Calculated properties

Crystal	System	Theory	Remark	Result
breaking of the Al-N bond in a cluster model of AlN, Al(OH)2(H2O)-NHAl(OH)2(H2O), by HF with H3O⁺ participation in the aqueous phase	3 additional explicit water molecules, 1 M preassociated etchant, incoming ligand binds to the metal first	PBE0-D3(BJ)/SMD//B3LYP-D4	this method missed its lab check; the change with temperature is unreliable; the metal has fewer neighbors than in many solids, so may react far more easily than its film; the metal may hold too few waters; ωB97M-V's barriers on metals are below measured ones; forms with a further bridge, which can be much lower, were left out	log10 of the Eyring rate constant per bond (s⁻¹) at 80 °C and 1 M preassociated etchant 1.9
HF-assisted H2O2 oxidation of the Si-Si bond of the Si model cluster Si(SiH3)2(OH)-SiH3 in aqueous solution	one-step oxidation by 1 molar preassociated etchant with 3 added explicit waters	LC-ωPBE-D3(BJ)/SMD//B3LYP-D4	this method missed its lab check; the change with temperature is unreliable	log10 of the Eyring rate constant per bond (s⁻¹) at 80 °C and 1 M preassociated etchant -6.9
cleavage by aqueous HF of the Si–N bond of Si(NH2)2-NH in cyclic Si(NH2)2NH(SiH2NH)2, a cluster model for silicon nitride	3 added explicit waters, c(etchant) = 1 mol/L, along the associative path	ωB97M-V/C-PCM//B3LYP-D4	this method missed its lab check; the change with temperature is unreliable; probably overstates the barrier, as another protonated group would leave first; ωB97M-V's Si-N barriers are far below those from measured etch rates	common logarithm of the transition-state theory (TST) rate per bond per second in 1 molar etchant at 80 °C 6.4
aqueous cleavage of the Si-O bond of Si(OH)2-O in the ring Si(OH)2O(SiH2O)4 (a cluster model of SiO2) by F⁻	3 added explicit waters, c(etchant) = 1 mol/L, along the associative path	PBE0-D3(BJ)/SMD//B3LYP-D4	this method missed its lab check; the change with temperature is unreliable	common logarithm of the transition-state theory (TST) rate per bond per second in 1 molar etchant at 80 °C 2.5